compound & system & functional & remark & result \\
\hline
thermal TiAl ALD with the precursor Ti(CH$_3$)Cl$_3$ followed by the co-reactant Al(CH$_3$)$_3$ on aluminum-terminated γ-phase TiAl(110) & doses: 10 Pa for 2 s then 100 Pa for 10 s, with 5 s purges & a mean-field microkinetic model on r2SCAN+rVV10//rev-vdW-DF2 (worse than guessing on published processes) & this model missed its lab check; growth from the precursor alone may be false; the model has no sink for the precursor's carbon, so any that stays limits growth; saturation is unsure, as dense layers rebuild the surface; the slab's lower magnetic state isn't used; no growth of TiAl, with solid C favoured; that may be false, as this functional puts deposition too far uphill; the co-reactant alone keeps depositing its own metal; the precursor alone deposits more if its residues can form a compound & net areal density of Al atoms added per cycle at 400 °C 0.52 atoms/nm²; net areal density of Ti atoms added per cycle at 400 °C 0.00 atoms/nm² \\
H loss from Si$_2$H$_6$* to give SiH$_3$SiH$_2$* and H* on the Si-terminated (112) facet of tetragonal-phase MoSi$_2$ already carrying 19.4 Mo adatoms per nm² & slab cell with a surface area of 1.24 nm² & r2SCAN+rVV10//rev-vdW-DF2 & not checked against measurements; the surface itself rearranges; the layer rearranges into a lower form than its reference; an adsorbed state may be short-lived; it may split as it lands; a pose with a barely broken bond is lower & reaction energy with each species adsorbed separately -1.06 eV \\
an isolated pair of neutral H and W atoms & lowest electronic state found, relative to the separate atoms & scalar-relativistic MP2 & not checked against measurements; lacks spin-orbit coupling, which matters here & interatomic potential energy U(r) at r = 1.1 Å 3.568 eV; interatomic potential energy U(r) at r = 1.2 Å 0.908 eV; interatomic potential energy U(r) at r = 1.3 Å -0.770 eV; interatomic potential energy U(r) at r = 1.4 Å -1.787 eV \\
amorphous In-Zn-O with In:Zn = 1:1 & Zn atom (bonded to 4 O; 3.14 Å from the defect) at an O vacancy (charge +2; the missing O was bonded to 2 In and 2 Zn; nearest metals Zn at 2.1 Å, In at 2.3 Å, In at 2.5 Å, Zn at 3.0 Å and Zn at 3.1 Å) & HSE06 on r2SCAN geometries & such values missed their lab check; a learned potential made the glass & QCC C_Q for Zn-67 30.9 MHz \\
α-quartz SiO$_2$ & H interstitial, ground-state configuration in each charge state & HSE06 & energies and stresses disagree on it; not checked against measurements & V$_{rel}$ (q = +1, E$_F$ = VBM) -1.2 Å³; relaxation volume (charge state +1, electron reservoir at the CBM) 15.6 Å³ \\
amorphous TiO$_2$ with 4.1 OH per 100 Å² of surface & reaction [C4H11O3P]* + Ru(tmm)(CO)3 → [C4H11O3P]Ru(tmm)(CO)2* + CO (Ru(tmm)(CO)3 = tricarbonyl(trimethylenemethane)ruthenium) at a full inhibitor layer of butylphosphonic acid (bound by BuPO3H2 + OH* → PC4H10O3* + H2O; 3.4 per nm²), surface cell area 1.46 nm², p = 10 Pa & transition-state theory on r2SCAN+rVV10 & not checked against measurements; an unconfirmed saddle; one patch of a glass that a learned potential made; the separated products may be too high; with estimated vibrations & lg(r$_{net}$ / s⁻¹) per site, competing pathways excluded, T = 150 °C -14.0; lg(r$_{net}$ / s⁻¹) per site, competing pathways excluded, T = 250 °C -11.5; lg(r$_{net}$ / s⁻¹) per site, competing pathways excluded, T = 350 °C -9.8 \\
decomposition of adsorbed SiCl$_2$SiCl$_3$ to adsorbed SiCl$_3$ and adsorbed SiCl$_2$ on Co/Si-terminated CoSi(100) & - & optB88-vdW//rev-vdW-DF2 & the same calculation in rev-vdW-DF2 missed its lab check; an adsorbate has partly split; the saddle has no imaginary mode on a rigid slab; the barrier may be far too high, as the path may not begin at the reactant's lowest pose & forward barrier E$_a$,fwd, referenced to the adsorbed reactant 0.29 eV \\
a-InGaZnO (In:Ga:Zn = 2:2:1) & Ga atom (bonded to 4 O; 3.59 Å from the defect) at interstitial H (charge +1; as a hydroxyl; nearest metals Ga at 2.3 Å, Zn at 2.5 Å, Zn at 2.9 Å, In at 3.0 Å and In at 3.1 Å) & HSE06 on r2SCAN geometries & such values missed their lab check; a learned potential made the glass & ⁷¹Ga quadrupolar coupling constant C_Q 15.5 MHz \\
adsorbate-free Ag(111) surface & ordered monolayer of the phosphonic acid C10H6F17O3P (R-PO(OH)2 → RPO3H* + ½ H2, R = 1H,1H,2H,2H-perfluorodecyl) & r2SCAN+rVV10 on rev-vdW-DF2 geometries & this kind of calculation missed its lab check & coverage Γ of lowest E per molecule (tested at 2.32, 2.78 and 3.47) 3.47 molecules/nm² \\
antipolar orthorhombic (Pbca) Hf0.5Zr0.5O2 with Y on 9.38% of the cation sites and P on 9.38% of the cation sites & stress-free, one quasi-random Hf13Zr13Y3P3O64 cell & r2SCAN+rVV10 & - & effective CN of P 3.9; mean interatomic distance from P to its bonded neighbors 1.558 Å; effective CN of O 2.9; mean interatomic distance from O to its bonded neighbors 2.022 Å \\
Co substituting for Si at the coincidence interface of B20 CoSi(001) with Ru(0001) & one antisite atom in 0.96 nm², cells matched 5:15 at the surfaces, in-plane twist 11.6°, Ru strains 2.5% and -1.4% & r2SCAN & this method missed its lab check; an idealized interface, with no sites tried inside the Ru; the host has moments that may be an artifact; the interface was relaxed in a higher electronic state; the conductor would break within itself first & Rice–Wang ΔW$_{sep}$ per antisite atom, antisite on the CoSi fracture surface (negative = embrittling) 0.33 eV; ΔW$_{sep}$ per area (antisite on the CoSi fracture surface) 0.06 J/m2 \\
gas-phase reaction SnMe(NMe2)3 + NH3 → SnMe(NH2)(NMe2)2 + HNMe2 & - & CCSD(T)//PBE0-D3(BJ) & not checked against measurements & reaction enthalpy change, ΔH$_{rxn}$ (298 K) 3.4 kJ/mol \\